Compound  Space group  Theory  Result
Au4Pt2Sr  I4/mmm  DFT-r2SCAN  electron occupation of the 5d subshell per platinum atom 9.2; centroid of the occupied Pt 5d PDOS (E_F = 0) -2.54 eV; electron occupation of the 5d subshell per gold atom 9.8; centroid of the occupied Au 5d PDOS (E_F = 0) -4.31 eV
Mn2Na3Se6Zr  C2/m  DFT-r2SCAN  electron occupation of the 3d subshell per manganese atom 5.3; centroid of the occupied Mn 3d PDOS (E_F = 0) -3.23 eV; electron occupation of the 4d subshell per zirconium atom 2.6; electron occupation of the 4p subshell per selenium atom 4.9; centroid of the occupied Se 4p PDOS (E_F = 0) -2.67 eV
VP2O7  P21  r2SCAN+U  electron occupation of the 3d subshell per vanadium atom 2.9; occupied V 3d band center relative to the valence band maximum -3.72 eV; electron occupation of the 3p subshell per phosphorus atom 1.1; occupied P 3p band center relative to the valence band maximum -6.34 eV; electron occupation of the 2p subshell per oxygen atom 5.0; occupied O 2p band center relative to the valence band maximum -3.96 eV
Al4TiO8  C2/m  DFT-r2SCAN  electron occupation of the 3p subshell per aluminum atom 0.6; occupied Al 3p band center relative to the valence band maximum -3.93 eV; electron occupation of the 3d subshell per titanium atom 1.9; occupied Ti 3d band center relative to the valence band maximum -3.33 eV; electron occupation of the 2p subshell per oxygen atom 5.1; occupied O 2p band center relative to the valence band maximum -2.77 eV
NOP  P1  DFT-r2SCAN  electron occupation of the 3p subshell per phosphorus atom 1.3; occupied P 3p band center relative to the valence band maximum -7.24 eV; electron occupation of the 2p subshell per oxygen atom 4.7; occupied O 2p band center relative to the valence band maximum -5.26 eV; electron occupation of the 2p subshell per nitrogen atom 4.4; occupied N 2p band center relative to the valence band maximum -2.91 eV
Sr2NiP  R3m  r2SCAN+rVV10  electron occupation of the 3d subshell per nickel atom 9.1; centroid of the occupied Ni 3d PDOS (E_F = 0) -1.71 eV; electron occupation of the 3p subshell per phosphorus atom 4.5; centroid of the occupied P 3p PDOS (E_F = 0) -3.37 eV
ε′-FeH  -  DFT-r2SCAN  electron occupation of the 3d subshell per iron atom 6.8; centroid of the occupied Fe 3d PDOS (E_F = 0) -2.93 eV; electron occupation of the 1s subshell per hydrogen atom 1.2; centroid of the occupied H 1s PDOS (E_F = 0) -8.12 eV
Bi2CeLi3S6  C2/m  DFT-r2SCAN  electron occupation of the 3p subshell per sulfur atom 4.8; occupied S 3p band center relative to the valence band maximum -3.32 eV
AlGa6Zn8  R-3  DFT-r2SCAN  electron occupation of the 3d subshell per zinc atom 10; centroid of the occupied Zn 3d PDOS (E_F = 0) -7.70 eV; electron occupation of the 4s subshell per gallium atom 1.3; centroid of the occupied Ga 4s PDOS (E_F = 0) -6.03 eV; electron occupation of the 4p subshell per gallium atom 2.5; centroid of the occupied Ga 4p PDOS (E_F = 0) -4.17 eV
Ag7Al3  Pm  DFT-r2SCAN  electron occupation of the 4d subshell per silver atom 9.8; centroid of the occupied Ag 4d PDOS (E_F = 0) -5.33 eV; electron occupation of the 3p subshell per aluminum atom 2.5; centroid of the occupied Al 3p PDOS (E_F = 0) -3.85 eV
CsEuO8W2  C2/c  DFT-r2SCAN  electron occupation of the 5p subshell per cesium atom 5.9; occupied Cs 5p band center relative to the valence band maximum -5.42 eV; electron occupation of the 5d subshell per europium atom 1.1; occupied Eu 5d band center relative to the valence band maximum -2.78 eV; electron occupation of the 4f subshell per europium atom 6.2; occupied Eu 4f band center relative to the valence band maximum -0.93 eV
C12H24MnN10O8  P-1  r2SCAN+rVV10  electron occupation of the 3d subshell per manganese atom 5.2; occupied Mn 3d band center relative to the valence band maximum -1.69 eV; electron occupation of the 2p subshell per carbon atom 2.5; occupied C 2p band center relative to the valence band maximum -6.19 eV; electron occupation of the 2p subshell per oxygen atom 5.1; occupied O 2p band center relative to the valence band maximum -5.61 eV